Calculated properties

* LaCuO3 (Pm-3m): r2SCAN+U shear modulus 111 GPa, Young's modulus 278 GPa
* Ti2MnCo5B2 (P4/mbm): r2SCAN density 7.39 g/cm³, energy above competing phases 33 meV/atom, cohesive energy 5.29 eV/atom, states at Fermi level 0.32 per eV per atom
* Cd2Si2As3P (C2), (101) surface: r2SCAN surface energy 0.68 J/m²
* Nb4Mo3Ru (Pmmm): the RPA on formation and cohesion (on r2SCAN's orbitals) cohesive energy by the RPA 6.89 eV per atom, formation energy by the RPA -0.21 eV per atom